Simulation summary

BEEF-vdW gives a (10-10) thin film of Mg2Eu (about 11 Å thick) a density of states within about 0.2 eV of the Fermi level of 0.950 states/eV per atom, a spin polarisation near the Fermi level of 20.86 % and a largest spin moment on one atom of 6.762 μB. r2SCAN gives a (001)-oriented TiGa2 surface (I41/amd) (6.0 Å film) (remark: doubtful) a density of states within about 0.2 eV of the Fermi level of 0.456 states/eV per atom.